Formula & Symmetry & Case & Functional & Result & experiment \\
\hline
TiNbO$_{4}$ & I4$_{1}$md & double counting: following, bands: r2scan, kelvin: 600, wavelength: 5000 & r2SCAN+DMFT at 600 K with no U on the anions, paramagnetic, from the conductivity under 0.5 eV & DMFT plasma frequency from the optical conductivity below 0.5 eV 3.17 eV & - \\
ScAlO$_{3}$ & P6$_{3}$/mmc & - & r²SCAN & electron effective mass for density of states calculations 3.48 mₑ; hole density-of-states effective mass 1.87 mₑ; smallest splitting between the lowest and next conduction bands near the conduction band minimum 0.16 eV; effective electron mass m$_{n}$* in the direction of lowest mass 1.42 mₑ; m*$_{e}$ along the heaviest axis 1.59 mₑ; energy separation between the CBM and the opposite-spin conduction band edge 0.00 eV & - \\
RuOs3 & P63/mmc & - & r²SCAN & magnetic moment per atom 0.0 μB per atom & - \\
BaAu$_{2}$Ga$_{2}$ & I4/mmm & - & r2SCAN+rVV10, from the Fermi surface & average plasma frequency ω$_{p}$ 5.44 eV & - \\
Nd$_{2}$WO$_{6}$ & P2$_{1}$2$_{1}$2$_{1}$ & - & r2SCAN+U & elastic shear modulus 57 GPa; modulus of elasticity 149 GPa & - \\
BaLa3LuSi3O13 & P21 & - & r²SCAN & atomic volume 14 Å^3/atom & - \\
Li$_{3}$MgGeP$_{3}$ (10$\bar{2}$) & Cc & - & r²SCAN & surface energy per unit area 0.6 J/m^2 & - \\
Ca$_{3}$MgO & Pm$\bar{3}$m & - & linear response in r2SCAN & EPC constant λ 0.19 & - \\
CdZn$_{2}$As$_{2}$ & I4$_{1}$/acd & - & r2SCAN+rVV10 & compression modulus 65 GPa & - \\
ZnGaAl2 & P4/mmm & - & r2SCAN+rVV10 & transport spin polarisation P$_{t}$ (negative for minority spin) 0.00 %; RMS Fermi velocity v$_{F}$,rms 16.06 10⁵ m/s; min. plasma freq. over all directions 11.75 eV; resistivity × mean free path (ρλ) 5.9 10⁻¹⁶ Ω m²; resistivity × electron MFP, best axis 5.6 10⁻¹⁶ Ω m²; ρ$_{0λ}$ along the worst transport axis 6.0 10⁻¹⁶ Ω m² & - \\
ScRhO$_{3}$ & R3c & - & r²SCAN & electronic contribution to the dielectric constant from r2SCAN 8.51 & - \\
SbI$_{4}$ (210) & P$\bar{4}$3m & - & r2SCAN+rVV10 & workfunction 5.7 eV & - \\
ZnSiCO & R3m & - & HSE06 & electron Fermi-surface complexity factor calculated with the HSE06 hybrid functional 1.1; HSE06 conduction-band effective mass in the light-mass direction 0.22 mₑ; HSE06 electron effective mass along the heaviest direction 0.42 mₑ; assured Fermi surface complexity factor for electrons from HSE06 1.1; assured conduction-band density of states effective mass at the HSE06 level 0.33 mₑ; HSE06 minimum same-k energy spacing from the lowest conduction band to the next near the conduction band minimum (up to 5 eV) 4.94 eV & - \\
Zr$_{9}$S (010) & Fddd & - & r²SCAN & workfunction 3.4 eV & - \\
Ca$_{2}$Y$_{6}$BiSe$_{7}$ & Fm$\bar{3}$m & - & r²SCAN & imaginary part of the interband dielectric function averaged over 800–2500 nm 19.7; spectrally averaged (700–1350 nm) volume-normalised absorption of a small nanosphere in water 17.9 μm² per μm³; spectrally averaged (400–700 nm) volume-normalised absorption of a small nanosphere in water 18.8 μm² per μm³ & - \\
BaRe2Si2 & Fddd & (131) surface & r²SCAN & workfunction 3.6 eV & - \\
Li$_{6}$Os$_{8}$Rh$_{7}$ & P$\bar{3}$m1 & - & PBEsol & density 13.32 g cm⁻³; N(E$_{F}$) 0.80 per eV per atom & - \\
Cs$_{2}$PbSnBi$_{2}$ & Pnma & - & r²SCAN & compression modulus 8 GPa & - \\
Sr4Ag2HgCd3V6O24 & C2/c & temperature: 300, doping: 20 & r²SCAN & n-type Fermi surface complexity factor N$_{v}$*K* at 10²⁰ cm⁻³ and 300 K 0.5; thermoelectric power factor (PF) anisotropy ratio, best/worst axis, with electron doping optimized for the best axis (T = 300 K) 8.3; Fermi surface complexity factor at 300 K for a hole concentration of 10²⁰ cm⁻³ 0.1; peak σS² along the most favourable axis relative to σS² along the least favourable axis at equal p-type doping (300 K) 1.2 & - \\
SiB$_{4}$O$_{8}$ & I$\bar{4}$ & - & DD-r2SCANH & bandgap difference (lowest direct − fundamental, DD-r2SCANH) 0.29 eV & - \\
NaLaCd2Te2S2 & R-3m & bands: hse06, direction: fastest, kelvin: 300, field: 100, length: 50 & ensemble Monte Carlo (on r2SCAN's valleys corrected by HSE06) & average electron velocity over the first 50 nm at 100 kV/cm 0.80 10⁷ cm/s; MC-simulated electron mobility μ$_{n}$ along the applied field 310 cm²/Vs & - \\
SrBi$_{2}$O$_{4}$ & Pbam & - & r2SCAN+rVV10 with the gap of HSE06, with independent particles & k (film, λ = 193 nm) 1.18; 193 nm refractive index (RI) of the film 2.19 & - \\
Rb$_{2}$Si$_{4}$O$_{9}$ & P$\bar{1}$ & - & r²SCAN & formation energy -2.8 eV atom⁻¹ & Rb2Si4O9 (phase not stated): formation enthalpy -980.8 kcal/mol (single crystal, 298 K) \\
NaAlSi$_{6}$O(CN$_{2}$)$_{4}$N$_{6}$ & P2$_{1}$ & - & G0W0 with the Bethe-Salpeter equation (from r2SCAN) & theoretical G0W0+BSE optical gap 5.63 eV; lowest direct excitonic transition energy from G₀W₀ and the Bethe–Salpeter equation 5.63 eV; theoretical binding energy of the exciton associated with the optical gap 1.47 eV & - \\